| crystal | space group | case | theory | remark | result | lab value |
|---|---|---|---|---|---|---|
| Nb1 S10 W4 | Cm | isolated sheet, 1 monolayer | r2SCAN | - | work function Φ 5.89 eV | - |
| LuH2O2Cl | P21/m | (010) surface, 3.5 Å film | HSE12 | - | E_vac − E_VBM 7.84 eV | - |
| P2 Ru4 Y1 | P42/mnm | Os at the Ru position, on 1 of 16 sublattice sites | r2SCAN+rVV10 | - | electronic DOS in a window of about ±0.4 eV centered on the Fermi energy 0.705 states/eV per atom | - |
| HfVAu4 | P4/mmm | (101) surface, 12.8 Å film | HSE06 | - | electronic DOS in a window of about ±0.2 eV centered on the Fermi energy 0.354 states/eV per atom; spin polarization near EF -1.22 %; maximum site-projected spin moment 2.597 Bohr magnetons | - |
| rhombohedral Sb2Te3 | R-3m | - | r2SCAN+rVV10 | - | calculated largest eigenvalue gap in the neighborhood of the Fermi level 0.286 eV; calculated energy gap between occupied and unoccupied states 0.286 eV | band gap 0.3 eV (300 K) |
| Co1 Rh2 Ru1 | R-3m | - | PBEsol | - | volume 12.8 Å^3/atom | - |
| Al4 Cu1 Rh3 | Pmmm | - | optB86b-vdW | - | electronic DOS in a window of about ±0.4 eV centered on the Fermi energy 0.363 states/eV per atom | - |
| In4Ga3P6As | Imm2 | S substituting for P (site 6 of 6), 1 in 12 | r2SCAN+SOC | doubtful: it includes the strain energy of another functional's geometry | substitution energy E_sub 0.44 eV | - |